Formula  System  Theory  Remark  Result
reaction SiHI2(a) → SiI2(a) + H(a) on RhSi(011) in the MnP structure with Si termination (axes b < a < c)  -  RPBE//rev-vdW-DF2  not checked against measurements  reaction energy E_rxn, non-interacting separate adsorbates -0.15 eV
reaction Zn(C2H5)(hfac)* → Zn(hfac)* + C2H5* on Ru(0001)  hfac: hexafluoroacetylacetonate  rev-vdW-DF2  this method puts whole depositions too far uphill  reaction energy E_rxn, non-interacting separate adsorbates -0.36 eV
the reaction CCHCH2CHCCCH2CO* → CH2CCCHCH2CHC* + CO* on Ir(111)  -  RPBE//rev-vdW-DF2  not checked against measurements  reaction energy E_rxn, non-interacting separate adsorbates -0.62 eV
pristine W(110)  reaction Hf(NMe2)4 → C8H23HfN4* + H* (by C-H scission; Hf(NMe2)4 = tetrakis(dimethylamido)hafnium) at a full inhibitor layer of pyrrole (bound by pyrrole → C4H4N* + ½ H2; 4.7 per nm²), surface cell area 1.48 nm²  optB88-vdW//r2SCAN+rVV10  not checked against measurements; a product has no bond to the surface, and might desorb  E(adsorbed products) − E(separated reactants) -0.17 eV